Calculated properties

Crystal; Symmetry; measured; Theory; Remark; Result
211 MAX phase AlCTi2; -; -; MS2; the same as without the splitting, since it is a metal in MS2; maximum phonon frequency at Γ with the non-analytical term correction 660 cm^-1
kyawthuite (bismuth antimonate); -; -; revPBE+D3; -; maximum phonon frequency at Γ with the non-analytical term correction 727 cm^-1
BaFe12O19; P63/mmc; -; r²SCAN+U; with HSE06's ε∞; maximum phonon frequency at Γ with the non-analytical term correction 717 cm^-1
cubic ferrosoferric oxide; -; -; DFT-LDA; the same as without the splitting, since it is a metal in LDA; maximum phonon frequency at Γ with the non-analytical term correction 641 cm^-1
delafossite CuLaO2; R-3m; -; HSE; -; maximum phonon frequency at Γ with the non-analytical term correction 698 cm^-1
platinum diselenide; P-3m1; -; r²SCAN0; it relaxed far from the starting structure; maximum phonon frequency at Γ with the non-analytical term correction 248 cm^-1
Li3NiCoMnO6; C2; -; r²SCAN+rVV10; with HSE06's ε∞; maximum phonon frequency at Γ with the non-analytical term correction 710 cm^-1
rock-salt lead(II) selenide; Fm-3m; zone-centre LO phonon = 133 cm⁻¹ (NaCl type, 300 K); r²SCANh; -; "maximum phonon frequency at Γ with the non-analytical term correction 150 cm^-1; ω_LO(q → 0) 150 cm^-1"
rhombohedral chromium(III) bromide; -; -; r²SCAN+U+rVV10, harmonic; with Born charges and ε∞ in PBEsol+U; maximum phonon frequency at Γ with the non-analytical term correction 311 cm^-1
xenotime holmium orthophosphate; -; -; r²SCAN; -; maximum phonon frequency at Γ with the non-analytical term correction 1185 cm^-1
schafarzikite (FeO4Sb2); -; -; PBE+D3; D3 may have made this false; maximum phonon frequency at Γ with the non-analytical term correction 686 cm^-1
NaCl-type lithium hydride; -; zone-centre LO phonon = 1120 cm⁻¹ (natural Li, infrared reflectivity); GGA-PBE; -; "maximum phonon frequency at Γ with the non-analytical term correction 1080 cm^-1; ω_LO(q → 0) 1080 cm^-1"
rock-salt europium monosulfide; Fm-3m; zone-centre LO phonon = 278 cm⁻¹ (cubic, 2 K, IR measurement); optB88-vdW; the same as without the splitting, since it is a metal in optB88-vdW; maximum phonon frequency at Γ with the non-analytical term correction 206 cm^-1
potassium triniobate; Cmcm; -; r²SCAN, harmonic; -; maximum phonon frequency at Γ with the non-analytical term correction 1000 cm^-1
cubic BaF2; Fm-3m; zone-centre LO phonon = 326 cm⁻¹ (fluorite, 298 K); HSE06+D3; -; "maximum phonon frequency at Γ with the non-analytical term correction 347 cm^-1; ω_LO(q → 0) 347 cm^-1"
zinc-blende GaN; F-43m; zone-centre LO phonon = 740 cm⁻¹ (cubic, Raman scattering); r²SCAN0; -; "maximum phonon frequency at Γ with the non-analytical term correction 773 cm^-1; ω_LO(q → 0) 773 cm^-1"